Calculated properties

Calculations on a neutral oxygen-site vacancy (next to 1 Ge and 2 Si) in ordered Ge0.5Si0.5O2 (space group #14) (pure-element reservoirs, 36-atom supercell) with SCAN (remark: doubtful: it includes the strain energy of another functional's geometry) yield a defect formation energy of 5.63 eV.
Calculations on a 2D sheet of tetragonal FeTe (space group #129) (N = 3 layers) with rev-vdW-DF2 yield a magnetization M of 0.98 μB per atom.